Calculated properties

Crystal	System	Theory	Result
saddle point for the gas-phase Rh(CH2CHCH2)3 + PH3 → Rh(CH2CHCH2)2(PH2) + CH3CHCH2 protonolysis reaction	on the S = 0 spin surface	ωB97X-D3(BJ)	breaking rhodium–carbon bond distance 2.29 angstrom; Mayer bond order for the Rh-C bond being cleaved 0.68; breaking hydrogen–phosphorus bond distance 1.71 angstrom; Mayer bond order for the H-P bond being cleaved 0.48; incipient Rh–P bond distance 2.27 angstrom; Mayer bond order of the developing rhodium–phosphorus bond 0.84
the reactant complex of the gas-phase ligand exchange Rh(EtCp)(chd) + AlH3 → RhH(chd) + AlH2(EtCp)	singlet; chd: 1,3-cyclohexadiene	ωB97X-D3(BJ)	r_Rh–C (bond cleaved in the reaction) 2.20 angstrom; MBO of the Rh–C bond that breaks in the reaction 1.91; r_Al–H (bond cleaved in the reaction) 1.60 angstrom; MBO of the Al–H bond that breaks in the reaction 0.91; Rh-H internuclear distance for the bond formed in going from reactants to products 3.40 angstrom; bond order (Mayer) of the Rh–H bond formed on going from reactants to products 0.03
ligand redistribution RhH(CO)4(g) + Ga(CH3)3(g) → Rh(CH3)(CO)4(g) + GaH(CH3)2(g)	-	ωB97X-D3(BJ)	interatomic distance R(Rh-C) of the newly created bond in the first product 2.13 angstrom; Mayer bond order between the newly bonded Rh and C atoms in the first product 0.88; Hirshfeld partial charge on the Rh atom of the first product 0.21 e; r(Ga–H) for the bond formed in the second product 1.58 angstrom; Mayer bond order (MBO) of the newly formed Ga–H bond in the second product 0.94; q_Hirshfeld(Ga) in product 2 0.47 e
exit-channel complex of the protolysis Rh(CH2CHCH2)(CO)2(g) + CH3SH(g) → Rh(CH3S)(CO)2(g) + CH3CHCH2(g)	2S+1 = 1	ωB97X-D3(BJ)	r_Rh–C (bond cleaved in the reaction) 2.30 angstrom; MBO of the Rh–C bond that breaks in the reaction 0.81; r_H–S (bond cleaved in the reaction) 4.45 angstrom; MBO of the H–S bond that breaks in the reaction 0.00; Rh-S internuclear distance for the bond formed in going from reactants to products 2.30 angstrom; bond order (Mayer) of the Rh–S bond formed on going from reactants to products 0.83